compound & symmetry & functional & calculated density [g/cm^3] \\
\hline
MgP2H4 & Pna21, #33 & DFT-PBEsol & 1.09 \\